Simulation summary

compound & space group & case & method & remark & result \\
\hline
bare W(110) surface & - & N atom (bonded to 2 C, and to 2 W of the surface) of intact adsorbed imidazole, adsorbate coverage of 0.88 per nm² & RPBE ΔSCF on r²SCAN+rVV10 geometries & not checked against measurements & core-level N 1s binding-energy shift (relative to N bonded to 2 C in gaseous imidazole, after adding the adsorbate-free surface's work function) -0.93 eV \\
Si(001)–Si$_4$O$_5$N$_2$ interface & - & N atom (bonded to 2 Si at 1.63 Å with an angle of 116°; 0.0 Å from the defect's centre; 3.8 Å into the amorphous Si4O5N2 from the interface) at an N dangling bond (backed by two Si) (charge -1; 3.8 Å into the amorphous Si4O5N2 from the interface) in a stack & PBEsol ΔSCF on HSE06 geometries & atoms' shifts narrowly missed their lab check; one small model of the interface & defect-induced shift in the N 1s binding energy of the same atom -3.26 eV; N 1s binding-energy shift excluding final-state screening, vs. the same atom with no defect -2.67 eV; final-state (screening) contribution to the N 1s binding energy shift relative to the same atom in the defect-free structure -0.59 eV \\
Ru(0001) surface with a 1/4 ML p(2×2) oxygen adlayer in hcp hollow sites & - & N atom (bonded to 2 C and Al; one of 3 alike) of intact adsorbed Al(NMe2)3, adsorbate coverage of 0.99 per nm² & r²SCAN ΔSCF on r²SCAN+rVV10 geometries & not checked against measurements & core-level N 1s binding-energy shift (relative to N bonded to 2 C and Al in gaseous Al(NMe2)3, after adding the adsorbate-free surface's work function) -0.60 eV; initial-state part of the N 1s shift (relative to N bonded to 2 C and Al in gaseous Al(NMe2)3, after adding the adsorbate-free surface's work function) 1.58 eV; final-state (screening) part of the N 1s shift (relative to N bonded to 2 C and Al in gaseous Al(NMe2)3, after adding the adsorbate-free surface's work function) -2.18 eV \\
(101)-oriented α-cristobalite SiO$_2$ with a single-silanol surface concentration of 4.9 × 10¹⁴ cm⁻² & - & N atom (in C4H13N2Si; bonded to 2 C and Si) of the adsorbed product of the step O-H* + SiH(NMe2)3 → O-SiH(NMe2)2* + HNMe2, adsorbate coverage of 0.61 per nm² & r²SCAN ΔSCF on r²SCAN+rVV10 geometries & not checked against measurements; the product may have lower forms & ΔE$_B$(N 1s) relative to gas-phase 3DMAS (N bound to 2 C and Si) 0.50 eV; initial-state N 1s CLS (ref.: N bonded to 2 C and Si in gas-phase TDMAS, SiH(NMe2)3) 0.98 eV; final-state (screening) part of the N 1s shift (relative to N bonded to 2 C and Si in gaseous SiH(NMe2)3) -0.48 eV \\
sinoite (disilicon dinitride oxide) & - & C$_{N}$–V$_{O}$ pair, charge +1, atom: N with 3 Si at 1.65 to 1.77 Å, 2.7 Å from the defect & HSE06 ΔSCF on r²SCAN geometries & such values missed their lab check & N 1s core-level binding energy shift from the defect-free crystal 1.58 eV \\
bare Mo(110) surface & - & N atom (bonded to H and 2 Si, and to Mo of the surface) of intact adsorbed SiMe3(NHSiMe3), adsorbate coverage of 0.89 per nm² & PBEsol ΔSCF on r²SCAN+rVV10 geometries & not checked against measurements & core-level N 1s binding-energy shift (relative to N bonded to H and 2 Si in gaseous SiMe3(NHSiMe3), after adding the adsorbate-free surface's work function) 0.05 eV \\
corundum (aluminium oxide) & - & C$_{O}$–N$_{O}$ pair, charge -1, atom: N with 3 Al at 1.83 to 1.91 Å and 1 C at 1.85 Å, part of the defect & r²SCAN ΔSCF & such values missed their lab check & N 1s BE shift referenced to the nitrogen-on-oxygen defect with charge -1 1.24 eV; N 1s initial-state CLS vs. N_O (q = -1) 1.81 eV; N 1s XPS shift due to final-state effects (referenced to nitrogen substituting for oxygen in the -1 charge state) -0.57 eV \\
bare m-ZrO$_2$(-111) surface & - & N atom (bonded to 2 C and Hf, and to Zr of the surface; one of 2 alike) of intact adsorbed Hf(NMe2)4, adsorbate coverage of 0.75 per nm² & HSE06 ΔSCF on r²SCAN+rVV10 geometries & not checked against measurements & N 1s binding energy shift relative to N bonded to 2 C and one Hf in gas-phase TDMAH -0.27 eV \\
bare Al(111) surface & - & N atom (bonded to 3 Al of the surface) of adsorbed atomic N, adsorbate coverage of 0.91 per nm² & r²SCAN ΔSCF on r²SCAN+rVV10 geometries & not checked against measurements & N 1s CLS relative to N coordinated to 3 H in an isolated NH$_3$ molecule, with the pre-adsorption surface work function added -5.93 eV; N 1s binding-energy shift excluding final-state relaxation, with the pre-adsorption surface work function added (reference: N bonded to 3 H in gas-phase NH$_3$) -0.59 eV; final-state (FS) term of the N 1s CLS (ref. N bound to 3 H in NH$_3$ gas, adsorbate-free surface WF added) -5.34 eV \\
O/TiN(111) (1 ML in bulk-continuation N sites, 1/3 of the O present as OH) & - & N atom (bonded to O, and to 3 Ti of the surface) of intact adsorbed NO, adsorbate coverage of 1.08 per nm² & PBEsol ΔSCF on r²SCAN+rVV10 geometries & not checked against measurements; an idealized termination; a bond of the surface opens & N 1s CLS relative to N coordinated to 3 H in an isolated NH$_3$ molecule, with the pre-adsorption surface work function added -4.19 eV \\
bare NiSi(010), in the setting Pnma, whose b is the shortest axis & - & N atom (bonded to H and 2 C, and to Si of the surface) of intact adsorbed HNEt2, coverage 0.89 per nm² & r²SCAN ΔSCF on r²SCAN+rVV10 geometries & not checked against measurements; the thin slab distorts; the surface is metastable, as it has a lower form & core-level N 1s binding-energy shift (relative to N bonded to H and 2 C in gaseous HNEt2, after adding the adsorbate-free surface's work function) 0.98 eV; initial-state part of the N 1s shift (relative to N bonded to H and 2 C in gaseous HNEt2, after adding the adsorbate-free surface's work function) 3.79 eV; final-state (screening) part of the N 1s shift (relative to N bonded to H and 2 C in gaseous HNEt2, after adding the adsorbate-free surface's work function) -2.81 eV \\
clean (110) surface of RuAl & - & N atom (bonded to 2 C and Si, and to Ru of the surface) of intact adsorbed SiH3(NMe2), adsorbate coverage of 1.00 per nm² & r²SCAN ΔSCF on r²SCAN+rVV10 geometries & not checked against measurements; at best metastable, as a reacted form is lower & core-level N 1s binding-energy shift (relative to N bonded to 2 C and Si in gaseous SiH3(NMe2), after adding the adsorbate-free surface's work function) -0.07 eV; initial-state part of the N 1s shift (relative to N bonded to 2 C and Si in gaseous SiH3(NMe2), after adding the adsorbate-free surface's work function) 2.42 eV; final-state (screening) part of the N 1s shift (relative to N bonded to 2 C and Si in gaseous SiH3(NMe2), after adding the adsorbate-free surface's work function) -2.49 eV \\
bare C54-TiSi2(001) & - & N atom (bonded to 3 H, and to Ti of the surface) of intact adsorbed NH3, coverage 0.64 per nm² & RPBE ΔSCF on r²SCAN+rVV10 geometries & not checked against measurements; the thin slab distorts; the surface is metastable, as it has a lower form & N 1s CLS relative to N coordinated to 3 H in an isolated NH$_3$ molecule, with the pre-adsorption surface work function added -1.23 eV \\
bare amorphous InGaZnO4 & - & N atom (in C2H6N; bonded to 2 C, and to Ga of the surface) of reacted Ti(NMe2)4 (split into C6H18N3Ti (on O and Zn) and C2H6N (on Ga)), coverage 0.86 per nm² & r²SCAN ΔSCF on r²SCAN+rVV10 geometries & not checked against measurements; one small patch, and a learned potential made the glass; other products may be lower & ΔE$_B$(N 1s) relative to N bound to 2 C and Ti in TDMAT vapor 0.85 eV; initial-state part of the N 1s shift (relative to N bonded to 2 C and Ti in gaseous Ti(NMe2)4) 1.59 eV; final-state (screening) part of the N 1s shift (relative to N bonded to 2 C and Ti in gaseous Ti(NMe2)4) -0.74 eV \\
bare Rh(111) surface & - & N atom (bonded to 2 H and N, and to Rh of the surface; one of 2 alike) of intact adsorbed N2H4, adsorbate coverage of 1.01 per nm² & r²SCAN ΔSCF on r²SCAN+rVV10 geometries & not checked against measurements & N 1s core-level shift (CLS) referenced to N with 2 H and one N as neighbors in the free N$_2$H$_4$ molecule, with the surface's pre-adsorption work function added 0.34 eV; initial-state part of the N 1s XPS chemical shift relative to nitrogen with 2 H and one N as bonded neighbors in N$_2$H$_4$ vapor (work function of the surface before adsorption added) 4.11 eV; ΔBE_final-state(N 1s) relative to N bonded to 2 H and N in N$_2$H$_4$(g) after adding Φ of the adsorbate-free surface -3.77 eV \\
wurtzite AlN & P63mc & P on N's site, charge 0, atom: N with 4 Al at 1.90 to 1.91 Å, 4.9 Å from the defect & r²SCAN ΔSCF & such values missed their lab check & N 1s core-level binding energy shift from the defect-free crystal 0.15 eV; initial-state N 1s binding-energy shift with respect to the pristine crystal 0.23 eV; screening contribution to the N 1s binding-energy shift with respect to the pristine crystal -0.08 eV \\
Si0.5Ge0.5(100)-(2×1), with one H on each dimer atom & - & N atom (bonded to 3 C; one of 2 alike) of intact adsorbed 1,3-dimethylimidazol-2-ylidene, coverage 0.82 per nm² & PBEsol ΔSCF on r²SCAN+rVV10 geometries & not checked against measurements; one random arrangement of the alloy; at best metastable, as a reacted form is lower; a bond of the surface opens; less sure, as electrons probably drifted into a level that the hole pulls down & core-level N 1s binding-energy shift (relative to N bonded to 3 C in gaseous IMe) 0.56 eV \\
bare Si(100) p(2×2) surface with tilted dimers & - & N atom (bonded to H and 2 C, and to Si of the surface) of intact adsorbed HNMe2, adsorbate coverage of 0.85 per nm² & HSE06 ΔSCF on r²SCAN+rVV10 geometries & not checked against measurements & core-level N 1s binding-energy shift (relative to N bonded to H and 2 C in gaseous HNMe2) 1.50 eV \\
Si(001)–Si$_3$N$_4$ interface & - & N atom (bonded to 3 Si at 1.74 to 1.76 Å; 5.9 Å from the defect's centre; 0.8 Å into the amorphous Si3N4 from the interface) at a Si vacancy with added 2 H (charge -1; spin moment 1 μB; 4.3 Å into the Si from the interface) in a stack & r²SCAN ΔSCF on HSE06 geometries & atoms' shifts narrowly missed their lab check; one small model of the interface; the mean of any spin-split line & defect-induced shift in the N 1s binding energy of the same atom -0.28 eV \\
4H-silicon carbide & P6$_3$mc & N$_{C}$–N$_{i}$ pair, 4H polytype, charge 0, on the C site with 4 Si at 1.88 to 1.90 Å, atom: N with 1 N at 1.41 Å and 2 Si at 1.71 Å, part of the defect & PBEsol ΔSCF on r²SCAN geometries & such values missed their lab check & N 1s BE shift referenced to the nitrogen-on-carbon defect with charge +1 -1.39 eV \\
bare Cu(111) surface & - & N atom (bonded to C and N, and to Cu of the surface) of intact adsorbed 1,2,4-triazole, adsorbate coverage of 1.14 per nm² & PBEsol ΔSCF on r²SCAN+rVV10 geometries & not checked against measurements & core-level N 1s binding-energy shift (relative to N bonded to C and N in gaseous triazole, after adding the adsorbate-free surface's work function) -0.66 eV \\
adsorbate-free cubic-phase TaN(100) with structural distortion & - & N atom (bonded to 2 Ta of the surface) of reacted NF3 (split into N (on Ta) and 3 × F (on Ta)), adsorbate coverage of 0.65 per nm² & RPBE ΔSCF on r²SCAN+rVV10 geometries & not checked against measurements; the thin slab distorts; the surface is metastable, as it has a lower form; the slab is probably too thin, so it may be 0.4 eV off; other products may be lower & N 1s CLS relative to N coordinated to 3 F in an isolated NF$_3$ molecule, with the pre-adsorption surface work function added -14.28 eV \\
clean (110) surface of GaAs & - & N atom (in C2H6N; bonded to 2 C, and to Ga of the surface) of the adsorbed product of the step SiMe3(NMe2) → SiMe3* + NMe2*, adsorbate coverage of 0.74 per nm² & HSE06 ΔSCF on r²SCAN+rVV10 geometries & not checked against measurements; the product may have lower forms & N 1s CLS (reference: N bonded to 2 C and 1 Si in gaseous TMSDMA) -1.73 eV \\
BN & F-43m & Zn on B's site, charge -1, atom: N with 3 B at 1.50 Å and 1 Zn at 1.82 Å, 1.8 Å from the defect & PBEsol ΔSCF on r²SCAN geometries & such values missed their lab check & N 1s core-level binding energy shift from the defect-free crystal -1.69 eV \\
bare Ir(111) surface & - & N atom (bonded to H and 2 C, and to Ir of the surface) of intact adsorbed pyrrole, adsorbate coverage of 0.98 per nm² & PBEsol ΔSCF on r²SCAN+rVV10 geometries & not checked against measurements & core-level N 1s binding-energy shift (relative to N bonded to H and 2 C in gaseous pyrrole, after adding the adsorbate-free surface's work function) -0.22 eV \\
wurtzite gallium(III) nitride & - & Ge$_{Ga}$–H$_{i}$ pair, charge 0, atom: N with 3 Ga at 1.98 Å and 1 Ge at 2.02 Å, 2.0 Å from the defect & HSE06 ΔSCF on r²SCAN geometries & such values missed their lab check & N 1s core-level binding energy shift from the defect-free crystal 0.20 eV \\
amorphous HfO$_2$ surface with OH at an areal density of 6.7 nm⁻² & - & N atom (bonded to 2 C and Si, and to Hf of the surface) of intact adsorbed trimethyl(pyrrolidino)silane, adsorbate coverage of 0.84 per nm² & PBEsol ΔSCF on r²SCAN+rVV10 geometries & not checked against measurements; one small patch, and a learned potential made the glass & core-level N 1s binding-energy shift (relative to N bonded to 2 C and Si in gaseous SiMe3(NC4H8)) -0.18 eV \\
β-Si3N4 & P63/m & B on Si's site next to P on Si's site, charge 0, atom: N with 1 P at 1.63 Å, 1 Si at 1.76 Å and 1 B at 1.77 Å, 1.6 Å from the defect & PBEsol ΔSCF on r²SCAN geometries & such values missed their lab check & N 1s core-level shift relative to the same site in the perfect crystal 0.29 eV; N 1s core-level binding energy shift relative to the average over N sites in the perfect crystal 0.39 eV \\
ZnO(10-10) (wurtzite, clean surface) & - & N atom (in C2H6N; bonded to 2 C, and to Zn of the surface) of the adsorbed product of the step Hf(NMe2)4 → Hf(NMe2)3* + NMe2*, adsorbate coverage of 0.75 per nm² & PBEsol ΔSCF on r²SCAN+rVV10 geometries & not checked against measurements; the product may have lower forms & N 1s binding energy shift relative to N bonded to 2 C and one Hf in gas-phase TDMAH -0.61 eV \\
bare Co(0001) surface & - & N atom (in H5NSi3; bonded to 3 Si, and to Co of the surface) of reacted trisilylamine (split into H8NSi3 (on Co) and H (on Co)), adsorbate coverage of 1.19 per nm² & r²SCAN ΔSCF on r²SCAN+rVV10 geometries & not checked against measurements; other products may be lower & N 1s CLS relative to N coordinated to 3 Si in an isolated SiH$_3$(NSi$_2$H$_6$) molecule, with the pre-adsorption surface work function added -1.66 eV; N 1s binding-energy shift excluding final-state relaxation, with the pre-adsorption surface work function added (reference: N bonded to 3 Si in gas-phase SiH$_3$(NSi$_2$H$_6$)) 1.26 eV; final-state (FS) term of the N 1s CLS (ref. N bound to 3 Si in SiH$_3$(NSi$_2$H$_6$) gas, adsorbate-free surface WF added) -2.92 eV \\
adsorbate-free (111) surface of CoSi$_2$ with Si/Co/Si as its top three atomic layers & - & N atom (bonded to N) of intact adsorbed N2, adsorbate coverage of 0.91 per nm² & PBEsol ΔSCF on r²SCAN+rVV10 geometries & not checked against measurements & N 1s BE shift vs. N bound to N in N$_2$(g), with the adsorbate-free surface's work function added -5.88 eV \\
hydroxylated hexagonal La$_2$O$_3$(0001) (10.0 OH/nm²) & - & N atom (in C6H18HfN3; bonded to 2 C and Hf; accepting an H bond from O; one of 3 alike) of the adsorbed product of the step O-H* + Hf(NMe2)4 → O-Hf(NMe2)3* + HNMe2, adsorbate coverage of 0.83 per nm² & HSE06 ΔSCF on r²SCAN+rVV10 geometries & not checked against measurements; one of several forms of this termination; the surface is metastable, as it has a lower form; the product may have lower forms; a little less sure, as it converged slowly & N 1s binding energy shift relative to N bonded to 2 C and one Hf in gas-phase TDMAH -1.99 eV \\